Calculations on Ba2 Ca1 O3 (Immm) with MACE-MPA-0 (machine-learned potential) yield an isotropic shear modulus μ (Hill approximation) of 40.76 GPa, a VRH Young's modulus of 102.8 GPa, a polycrystalline Poisson's ratio ν (Hill average) of 0.261, a speed of sound (longitudinal, polycrystalline) of 4.913 km/s, a transverse wave speed c_T in a polycrystalline solid of 2.792 km/s and a Debye temperature derived from elastic moduli of 345.1 K.
Calculations on Ni3Al2 (Fdd2) with EAM (force field) yield an isotropic shear modulus μ (Hill approximation) of 54.19 GPa, a VRH Young's modulus of 147.0 GPa, a polycrystalline Poisson's ratio ν (Hill average) of 0.356, a speed of sound (longitudinal, polycrystalline) of 6.024 km/s, a transverse wave speed c_T in a polycrystalline solid of 2.847 km/s and a Debye temperature derived from elastic moduli of 423.5 K.